{"compound": "P2Pd2Tb", "space_group": "No. 139", "system": "H in an interstitial position", "method": "DFT (r2SCAN)", "remark": "4f moments left out", "single-atom hydrogen binding energy in the host [eV]": -1.02, "ΔV on adding one H atom [Å³]": 10.0, "M_tot(host cell + one H atom) − M_tot(host cell) [μ_B]": 0.00}
{"compound": "SmLu2Pd2", "space_group": "Cmmm", "system": "interstitial H", "method": "DFT (r2SCAN)", "remark": "4f moments left out", "single-atom hydrogen binding energy in the host [eV]": 0.83, "ΔV on adding one H atom [Å³]": 0.8, "M_tot(host cell + one H atom) − M_tot(host cell) [μ_B]": 0.00}
{"compound": "Gd3Ni2", "space_group": "C2/m", "system": "interstitial H", "method": "DFT (r2SCAN)", "single-atom hydrogen binding energy in the host [eV]": 0.91, "ΔV on adding one H atom [Å³]": -1.9, "M_tot(host cell + one H atom) − M_tot(host cell) [μ_B]": -0.08}
{"compound": "O2Sm2Te", "space_group": "No. 139", "system": "H in an interstitial position", "method": "DFT (r2SCAN)", "remark": "4f moments left out", "single-atom hydrogen binding energy in the host [eV]": -1.47, "ΔV on adding one H atom [Å³]": 4.3, "M_tot(host cell + one H atom) − M_tot(host cell) [μ_B]": 0.00}
{"compound": "D023 Al3Hf", "system": "H in an interstitial position", "method": "DFT (r2SCAN)", "single-atom hydrogen binding energy in the host [eV]": -0.44, "ΔV on adding one H atom [Å³]": 1.9, "M_tot(host cell + one H atom) − M_tot(host cell) [μ_B]": 0.00}
{"compound": "Co2BeSi", "space_group": "Fm-3m", "system": "interstitial H", "method": "DFT-PBEsol", "single-atom hydrogen binding energy in the host [eV]": -1.36, "ΔV on adding one H atom [Å³]": 3.5, "M_tot(host cell + one H atom) − M_tot(host cell) [μ_B]": 0.00}
{"compound": "BeRu2Si", "space_group": "No. 225", "system": "H in an interstitial position", "method": "DFT (r2SCAN)", "single-atom hydrogen binding energy in the host [eV]": -0.76, "ΔV on adding one H atom [Å³]": 2.8, "M_tot(host cell + one H atom) − M_tot(host cell) [μ_B]": 0.00}
{"compound": "Ca2PtY", "space_group": "No. 62", "system": "H in an interstitial position", "method": "DFT-PBE", "single-atom hydrogen binding energy in the host [eV]": 0.80, "ΔV on adding one H atom [Å³]": -6.2, "M_tot(host cell + one H atom) − M_tot(host cell) [μ_B]": 0.00}
{"compound": "L12 ScAl3", "space_group": "Pm-3m", "system": "interstitial H", "method": "DFT (r2SCAN)", "single-atom hydrogen binding energy in the host [eV]": -0.73, "ΔV on adding one H atom [Å³]": 3.5, "M_tot(host cell + one H atom) − M_tot(host cell) [μ_B]": 0.00}
{"compound": "Mg3Sc", "space_group": "No. 164", "system": "H in an interstitial position", "method": "DFT (r2SCAN)", "single-atom hydrogen binding energy in the host [eV]": 1.03, "ΔV on adding one H atom [Å³]": 3.6, "M_tot(host cell + one H atom) − M_tot(host cell) [μ_B]": -1.03}
{"compound": "AgCa3Ni8", "space_group": "No. 166", "system": "H in an interstitial position", "method": "DFT (r2SCAN)", "single-atom hydrogen binding energy in the host [eV]": 0.59, "ΔV on adding one H atom [Å³]": 2.5, "M_tot(host cell + one H atom) − M_tot(host cell) [μ_B]": -0.42}
{"compound": "B2CIr2La", "space_group": "No. 139", "system": "H in an interstitial position", "method": "DFT (r2SCAN)", "single-atom hydrogen binding energy in the host [eV]": -0.14, "ΔV on adding one H atom [Å³]": 2.3, "M_tot(host cell + one H atom) − M_tot(host cell) [μ_B]": 0.00}